HSE run on Sr2CoScO6 (C2/m) finished: computed band gap = 0.77 eV
HSE run on TiFe2Pt3 (#47) finished: computed band gap = 0.00 eV
HSE run on Rb3Mn2SnCl9 (#164) finished: computed band gap = 3.71 eV
HSE run on C4H12O3Si (#14) finished: computed band gap = 6.66 eV
HSE run on PdSe2Cl6 (#15) finished: computed band gap = 2.59 eV
r²SCAN+rVV10 run on La2OSBr2 (Pmc21) finished: computed band gap = 2.89 eV
r²SCAN run on Ti6AuBi2 (#189) finished: computed band gap = 0.00 eV
HSE run on CuAl5Te8 (#111) finished: computed band gap = 1.61 eV
r²SCAN run on Pd12Sn3Sb (#123) finished: computed band gap = 0.00 eV
HSE run on BaAu2SnSi (#129) finished: computed band gap = 0.00 eV
r²SCAN run on Rh5Ir2Pt (#139) finished: computed band gap = 0.00 eV
r²SCAN+U run on Cs2PbV3F12 (#12) finished: computed band gap = 0.29 eV